HISS run on Zn5S2Te3 (I-4m2, no. 119) finished: calculated direct band gap = 2.542 eV
r2SCAN run on orthorhombic perovskite LaYO3, biaxially strained by +2.4% in the (001) plane, cell otherwise fixed finished: calculated direct band gap = 4.938 eV
PBEsol run on CaHP (Pnma, no. 62) finished: calculated direct band gap = 0.570 eV
DD-RSH-CAM run on TiPtSi (F-43m), +3% biaxial strain in the (110) plane, other dimensions held finished: calculated direct band gap = 2.172 eV
HSE06 run on InAl2N3 (P3m1, no. 156), ε_[0001] = +2%, uniaxial finished: calculated direct band gap = 2.115 eV
LDA run on Ba2Y2O5 (C2/m, no. 12), ε_[100] = -3%, uniaxial finished: calculated direct band gap = 2.811 eV
sX-LDA run on SrZn2As2 (I4/mmm, no. 139) finished: calculated direct band gap = 1.032 eV
DD-RSH-CAM run on Mg4HfGe3O12 (P-1, no. 2) finished: calculated direct band gap = 6.683 eV
HSE06 run on PbCdSSe (P63mc), on the lattice of HgCdSSe finished: calculated direct band gap = 1.851 eV
HSE06 run on Mg2SSe (R-3m, no. 166), biaxially strained by +1% in the (0001) plane, cell otherwise fixed finished: calculated direct band gap = 3.662 eV, strain energy = 1.916 meV/atom, mean biaxial stress (tension positive) = 1.754 GPa
optB88-vdW run on Ca2SnO4 (Pnma, no. 62) finished: calculated direct band gap = 2.686 eV; vs lab value: Ca2SnO4 (Pbam): band gap = 5.05 eV
HSE06 run on NaInS2 (P3m1, no. 156) finished: calculated direct band gap = 2.910 eV